Compound, Space group, Method, Enthalpy of mixing ΔH_mix from the P4/mmm end members Rh5Pt and Rh5Ni [meV/atom], Poisson's ratio (Voigt–Reuss–Hill average), "Speed of sound (longitudinal, polycrystalline) [km/s]", Polycrystalline transverse sound velocity [km/s], θD from elastic constants [K]
Rh10NiPt, "I4/mmm, no. 139", DFT-PBEsol, -4.316, 0.271, 6.115, 3.429, 478.2